Computed values

- GaAl (Aem2): PBE calculated Eg 0.00 eV
- Ge3Si (R3m, rhombohedral), Bi replacing Ge (Bi(Ge)) (next to 4 Ge), 1 of 21 replaced: PBEsol (remark: doubtful: it includes the strain energy of another functional's geometry) ΔE_sub 1.31 eV
- platinum palladium silicide (PtPdSi2) (P21/m, monoclinic): PBE (remark: without LO-TO splitting) highest phonon wavenumber at q = 0 (without LO–TO splitting) 378 cm-1
- hafnium tantalum carbide (Hf2Ta3C5) (C2/m, monoclinic), neutral Ta antisite on the Hf site (Ta(Hf)), 30-atom host supercell: PBEsol average DOS within approximately ±0.4 eV of the Fermi level 0.271 states/eV per atom
- WC-type VN, (11-20) surface plane, d_slab = 4.1 Å: PBE (remark: doubtful: it includes the strain energy of another functional's geometry) surface energy γ 3.28 J/m²
- LiHS (Ama2, orthorhombic), neutral missing Li atom (v(Li)), 48-atom host supercell: HSE06@PBE calculated max. energy gap near EF 2.578 eV, calculated HOMO-LUMO gap 1.813 eV, net magnetic moment of the simulation cell (spin only) 1 μ_B, largest atomic spin magnetic moment 0.251 μ_B
- Ga2TeSe (P-6m2, hexagonal): r2SCAN+D3(BJ) C44 9.42 GPa, νH 0.232
- gallium selenide (Ga2Se3) (P6122, hexagonal), (0001) surface plane, d_slab = 6.4 Å: PBEsol surface energy γ 0.04 J/m²